{"formula": "Ru2Al3", "sg": "I4/mmm", "case": "interstitial phosphorus (P_i) diffusion, parallel to the (001) plane, where diffusion is fastest, p(P2) = 1 bar, dilute limit, compound formation neglected", "xc": "RPBE + harmonic transition-state theory on rescaled r²SCAN geometries and vibrations", "remark": "not checked against measurements", "log10 P (permeability in atoms/m/s, T = 100 °C)": -22.3, "log10 P (permeability in atoms/m/s, T = 400 °C)": -4.7, "log10 P (permeability in atoms/m/s, T = 800 °C)": 3.5}
{"formula": "RhAl (rhodium aluminide)", "sg": "Pm-3m", "case": "interstitial helium (He_i) diffusion, helium pressure of 1 bar, dilute limit assumed, ignoring compound formation", "xc": "RPBE + harmonic transition-state theory on rescaled r²SCAN geometries and vibrations", "remark": "not checked against measurements", "log10 P (permeability in atoms/m/s, T = 100 °C)": -61.9, "log10 P (permeability in atoms/m/s, T = 400 °C)": -26.6, "log10 P (permeability in atoms/m/s, T = 800 °C)": -10.2}
{"formula": "CoSi (cobalt monosilicide)", "sg": "P2_13", "case": "interstitial bromine (Br_i) diffusion, Br displaces a lattice Co atom and takes its site en route, HBr and H2 partial pressures of 1 bar each, dilute-solution approximation, compound formation neglected", "xc": "PBEsol + harmonic transition-state theory on rescaled r²SCAN geometries and vibrations", "remark": "not checked against measurements; the small cell strains the interstitial, raising its energy; the small cell strains the saddle, raising its energy; one saddle of the network is mostly a move of host atoms, with an assumed prefactor; an unconverged hop may be higher", "log10 P (permeability in atoms/m/s, T = 100 °C)": -142.7, "log10 P (permeability in atoms/m/s, T = 400 °C)": -71.8, "log10 P (permeability in atoms/m/s, T = 800 °C)": -38.9}
{"formula": "Ta2C (ditantalum carbide)", "sg": "P-3m1", "case": "interstitial oxygen (O_i) diffusion, fast-diffusion direction, which lies in the (001) plane, H2O/H2 atmosphere at 1 bar per gas, dilute-limit model excluding compound formation", "xc": "r²SCAN + harmonic transition-state theory", "remark": "not checked against measurements; one saddle of the network is mostly a move of host atoms, with an assumed prefactor", "log10 P (permeability in atoms/m/s, T = 100 °C)": -5.0, "log10 P (permeability in atoms/m/s, T = 400 °C)": 6.2, "log10 P (permeability in atoms/m/s, T = 800 °C)": 11.5}
{"formula": "VSi2 (vanadium disilicide)", "sg": "P6_222", "case": "interstitial oxygen (O_i) diffusion, parallel to the (001) plane, where diffusion is fastest, p(O2) = 1 bar, dilute limit, compound formation neglected", "xc": "r²SCAN+rVV10 + harmonic transition-state theory on rescaled r²SCAN geometries and vibrations", "remark": "not checked against measurements; a lower path may have been missed", "log10 P (permeability in atoms/m/s, T = 100 °C)": 9.9, "log10 P (permeability in atoms/m/s, T = 400 °C)": 13.1, "log10 P (permeability in atoms/m/s, T = 800 °C)": 14.7}
{"formula": "IrO2 (iridium(IV) oxide)", "sg": "P4_2/mnm", "case": "interstitial carbon (C_i) diffusion, parallel to [001], the direction of highest diffusivity, in 1 bar CH4 + 1 bar H2, treated as a dilute solid solution with no compound phases, at equilibrium C replaces one O and pushes it off its site", "xc": "r²SCAN + harmonic transition-state theory", "remark": "not checked against measurements", "log10 P (permeability in atoms/m/s, T = 100 °C)": -62.0, "log10 P (permeability in atoms/m/s, T = 400 °C)": -22.1, "log10 P (permeability in atoms/m/s, T = 800 °C)": -3.4}
{"formula": "CoSi2", "sg": "Fm-3m", "case": "P migration by the interstitial mechanism, at rest P takes a site of Co and pushes that atom out, under 1 bar of P2, as if the solution stayed dilute and no compound formed", "xc": "PBEsol + harmonic transition-state theory on rescaled r²SCAN geometries and vibrations", "remark": "not checked against measurements; reaching this path from the most stable site may cost more", "log10 P (permeability in atoms/m/s, T = 100 °C)": -15.3, "log10 P (permeability in atoms/m/s, T = 400 °C)": -0.5, "log10 P (permeability in atoms/m/s, T = 800 °C)": 6.5}
{"formula": "NiSi2 (nickel disilicide)", "sg": "Fm-3m", "case": "interstitial carbon (C_i) diffusion, CH4/H2 atmosphere at 1 bar per gas, treated as a dilute solid solution with no compound precipitation", "xc": "PBEsol + harmonic transition-state theory on rescaled r²SCAN geometries and vibrations", "remark": "not checked against measurements", "log10 P (permeability in atoms/m/s, T = 100 °C)": -36.6, "log10 P (permeability in atoms/m/s, T = 400 °C)": -7.7, "log10 P (permeability in atoms/m/s, T = 800 °C)": 5.9}
{"formula": "TiC (titanium(IV) carbide)", "sg": "Fm-3m", "case": "interstitial nitrogen (N_i) diffusion, N_C at rest (C ejected), p(NH3) = p(H2) = 1 bar, infinite dilution, compound formation suppressed", "xc": "RPBE + harmonic transition-state theory on rescaled r²SCAN geometries and vibrations", "remark": "not checked against measurements; the lowest interstitial has a host atom off its site, which may take a high barrier to reach; in the undisturbed crystal it would dissolve less, bind to vacancies much more strongly and perhaps move faster", "log10 P (permeability in atoms/m/s, T = 100 °C)": -41.3, "log10 P (permeability in atoms/m/s, T = 400 °C)": -12.3, "log10 P (permeability in atoms/m/s, T = 800 °C)": 1.3}
{"formula": "TaB2", "sg": "P6/mmm", "case": "O migration by the interstitial mechanism, in the fastest direction, within the (001) plane, under 1 bar of O2, as if the solution stayed dilute and no compound formed", "xc": "PBEsol + harmonic transition-state theory on rescaled r²SCAN geometries and vibrations", "remark": "not checked against measurements; the real crystal is probably full of vacancies, unlike this ideal one; a lower path may have been missed", "log10 P (permeability in atoms/m/s, T = 100 °C)": -16.9, "log10 P (permeability in atoms/m/s, T = 400 °C)": -1.6, "log10 P (permeability in atoms/m/s, T = 800 °C)": 5.5}